Computed values

At the r2SCAN-D4/SMD//B3LYP-D4 level, the aqueous cleavage of the Si-Si bond of Si(SiH3)F2-SiH3 (a cluster model of silicon) by HF with acetic acid (3 further explicit waters, etchant at 1 mol/L, its parts already together, an alternative to the lowest path found, associative path) (remark: this method missed its lab check) shows a Gibbs energy barrier at 25 °C (largest rise from the reactants or any minimum reached first) of 72.9 kJ/mol.

According to LC-ωPBE-D3(BJ)/SMD//B3LYP-D4, the aqueous cleavage of the Si-N bond of Si(NH2)-NH at a corner of the cage Si4(NH)6, whose other corners bear H (a cluster model of silicon nitride) by water (direct reaction in pure water with no adduct, 3 more waters included explicitly, alternative to the lowest route found) (remark: this method missed its lab check; ωB97M-V's Si-N barriers are far below those from measured etch rates) has a Gibbs energy barrier at 25 °C (largest rise from the reactants or any minimum reached first) of 82.1 kJ/mol.

According to optB88-vdW//rev-vdW-DF2, CHCHC(C(C)(CH))CHCHC adsorbed on Ru(10-11) (remark: the same calculation in rev-vdW-DF2 missed its lab check) has a formation energy (against CH4(g) and H2(g)) of 8.13 eV.

According to r2SCAN+rVV10, a vacuum-separated HfO2 (001) slab containing 6 cation layers and constructed from the monoclinic structure (space group P21/c) (surface oxygen replaced by fluorine (2 F per O), 2 O exchanged per side per 26 Å²) (remark: not checked against measurements) has a mean bond length in cation layer 1 (counted from the surface, mean of both faces) of 2.074 Å, a mean bond length in cation layer 2 (counted from the surface, mean of both faces) of 2.128 Å and a mean bond length in cation layer 3 (counted from the surface, mean of both faces) of 2.126 Å.

According to DFT-r2SCAN, interstitial B at the Σ7 (321)[-111] symmetric tilt grain boundary in CsCl-type RuAl (GB solute coverage = 3.0 atoms nm⁻²) (remark: the solute changed the boundary's structure) has a shortest B-Ru distance of 2.14 Å, a shortest B-Al distance of 2.18 Å, a Bader charge of the B solute of -0.91 e and an expansion normal to the boundary, relative to the clean one of 0.19 Å.

According to ωB97M-V//ωB97X-D3(BJ), the gas-phase dissociation B(OEt)⁺ → B⁺ + OEt (remark: not checked against measurements; a structure keeps a stray imaginary mode) has a dissociation energy at 0 K of 5.70 eV.

At the RPA+rSE@PBEsol//r2SCAN+rVV10 level, Mo(CO)6 on amorphous Si3N4 (4.3 NH2 and 4.3 NH per nm²) (molecular adsorption, coverage 0.86 nm⁻²) (remark: not checked against measurements; one small patch, and a learned potential made the glass; the surface is metastable, as it has a lower form; at best metastable, as a reacted form is lower in r2SCAN+rVV10) shows an adsorption energy (negative if bound) of -0.53 eV.

At the r2SCAN with semicore states level, an In atom (bonded to 5 O at 2.00 to 2.25 Å) in InGaZnO4 in the amorphous phase (defect-free, melt-quenched sample 7) (remark: such values missed their lab check, which had only other elements; a learned potential made the glass; the sign means little, as η is near 1) shows a quadrupole coupling C_Q of ¹¹⁵In of -150 MHz.